Simulation summary

| compound | space group | method | result |
|---|---|---|---|
| Cu4ZrTe4 | I-42m | r2SCAN + SOC | SOC-induced split-off energy of the valence band 0.20 eV; valence-band spin-splitting energy 0.00 meV; conduction-band spin splitting Δc 0.00 meV; conduction band spin splitting parameter αc 0.06 eV Å |
| LiCu3ZrSe4 | P-43m | r2SCAN + SOC | SOC-induced split-off energy of the valence band 0.032 eV; valence-band spin-splitting energy 0.00 meV; conduction-band spin splitting Δc 0.00 meV |